DFT results

| Crystal | Symmetry | System | Theory | Remark | Result |
|---|---|---|---|---|---|
| Hg2MgSeTe2 | No. 44 | - | r²SCAN | doubtful: it includes the strain energy of another functional's geometry | energy of formation -0.53 eV per atom |
| CsBa | C2/m | +0.5% uniaxial strain along [010] | PBEsol | - | longest distance from Cs to its first shell of neighbours 5.174 Å; mean transverse strain -0.137 % |
| Ti2WCu3 | No. 156 | pressurized to 15 GPa | PBE | - | density of states within about 0.2 eV of the Fermi level 0.952 states/eV per atom |
| GeZrO3 | No. 38 | - | SevenNet-l3i5 (machine-learned potential) | - | lowest optical phonon at the zone centre (negative if imaginary) -199.9 cm⁻¹ |
| ZrSSe | - | isolated sheet, same cell size and shape as SnSSe | HSE06 | - | ionization potential 6.44 eV |
| Mo3ReS8 | P-6m2 | -1% uniaxial strain along [11-20] | PBE+D3(BJ) | - | density of states within about 0.4 eV of the Fermi level 0.248 states/eV per atom; energy relative to the unstrained cell 1.006 meV/atom; uniaxial stress, positive in tension -1.857 GPa |
| ordered W0.2Mo0.8 | No. 69 | biaxial ε∥ = +2%, (001) plane | MACE-MPA-0 (machine-learned potential) | - | volume 16.1 Å³ per atom |
| ordered Si1.5Ge0.5C | No. 8 | biaxial ε∥ = -2.4%, (001) plane | PET-MAD-S 1.6 (machine-learned potential) | - | volume 12.7 Å³ per atom |
| CoFeB | Ima2 | +1.6% biaxial strain in the (001) plane | PBEsol | - | longest distance from B to its first shell of neighbours 2.157 Å; strain normal to the (001) plane -1.292 % |
| ordered PbHf0.5Zr0.5O3 | No. 123 | same cell size and shape as Pb2HfTiO6 | PBE | - | mean electron mass 0.25 electron masses |
| TiNbCl6 | No. 225 | - | SevenNet-0 (machine-learned potential) | without LO-TO splitting | top optical phonon 349 cm⁻¹ |
| 3R-MoSSe | R3m | - | optB88-vdW | - | volume 19.6 Å³ per atom |
| delta-MoN | P63mc | +1.5% biaxial strain in the (0001) plane | PET-OMat-S (machine-learned potential) | - | energy relative to the unstrained cell 7.123 meV/atom; mean in-plane stress, positive in tension 7.388 GPa |
| trigonal lithium niobate | - | biaxial ε∥ = +1.5%, (0001) plane | PBE | - | strain normal to the (0001) plane -0.784 % |
| YSc4GaN6 | No. 8 | biaxial ε∥ = +0.5%, (100) plane | r²SCAN | - | hole mass (harmonic mean over directions) 0.429 m_e; energy relative to the unstrained cell 0.682 meV/atom; mean in-plane stress, positive in tension 2.139 GPa |
| ordered YIn0.5Ga0.5O3 | No. 187 | biaxial ε∥ = +1%, (10-10) plane | PBEsol | - | hole mass (harmonic mean over directions) 1.193 m_e; energy relative to the unstrained cell 1.696 meV/atom; mean in-plane stress, positive in tension 2.225 GPa |